First-principles data

Sc3Te4 in R-3m; r2SCAN+rVV10; atomic volume: 28 Å³/atom
CuNi2Ti in #59; r2SCAN; atomic volume: 12 Å³/atom
Mg6AgGa3 in P21/m; r2SCAN; ΔEf: -0.1 eV per atom
LaLiSb in #129; r2SCAN+rVV10; ΔEf: -1.1 eV per atom